Computed values

When the (1 1 0) surface plane of CuMgAs (space group P4/nmm) is calculated with r2SCAN, the surface energy is 0.72 J/m². When the (10-12) surface of T2-MgAl2C2 (space group P-3m1) is calculated with r2SCAN, the surface energy is 1.75 J/m². When the (0 0 1) surface plane of Ir3Fe5 (space group Cmmm) is calculated with r2SCAN, the surface energy is 2.46 J/m². When the (0 0 1) surface plane of AlGa2PSe3 (space group Cm) is calculated with r²SCAN+rVV10, the surface energy is 0.66 J/m². We ran r2SCAN on the (1 0 0) surface plane of Pt3Ta (space group Pmmn) and found that its surface energy is 2.00 J/m². When the (1 1 0) surface plane of SnHgAg2Se2S2 (space group C2) is calculated with r²SCAN+rVV10, the surface energy is 0.42 J/m². When the (0 0 1) surface plane of Ta5TiC3 (space group C2/m) is calculated with r2SCAN, the surface energy is 2.92 J/m². We ran r2SCAN on the (1 0 0) surface plane of CdAg2SiO4 (space group I-4) and found that its surface energy is 0.62 J/m². We ran r2SCAN on the (0 1 1) surface plane of InRh4As3 (space group Imm2) and found that its surface energy is 1.25 J/m². We ran r2SCAN on the (10-14) surface of MgCdTi2O6 (space group R3) and found that its surface energy is 1.03 J/m². When the (130) surface of Ta3AlC (space group Cmcm) is calculated with r2SCAN, the surface energy is 2.33 J/m². When the (2 2 -3) surface plane of InAgTeSe (space group Cc) is calculated with r²SCAN+rVV10, the surface energy is 0.46 J/m². We ran r2SCAN on the (1 1 2) surface plane of CoWB (space group Pnma) (without spin polarization) and found that its surface energy is 3.49 J/m². We ran r²SCAN+rVV10 on the (0 0 1) surface plane of CdAsP (space group C2) and found that its surface energy is 0.84 J/m². We ran r2SCAN on the (1 0 0) surface plane of In5Ag2Ba (space group Immm) and found that its surface energy is 0.59 J/m². When the (3 2 1) surface plane of PbNi6Y12 (space group Im-3) is calculated with r2SCAN, the surface energy is 1.18 J/m².